Computed values

With PBEsol, we obtain for lattice diffusion of Cr in Cu (remark: the same calculation in r2SCAN missed its lab check) an activation energy including any defect formation of 2.03 eV.
With PBEsol, we obtain for C diffusion along the coherent interface of Rh(111) with Ru(0001) (near-coincidence match 1:1, rotated through 0°, Ru layer strained in plane by -0.6% and -0.6%) (remark: the same calculation in r2SCAN missed its lab check; an idealized interface) an activation energy including any defect formation (along [-101]) of 1.76 eV, an activation energy including any defect formation (along [1-21]) of 1.76 eV, an activation energy in the easiest direction minus the bulk's of -0.06 eV and an activation energy in the easiest direction minus the bulk's, plus the segregation energy of -0.11 eV.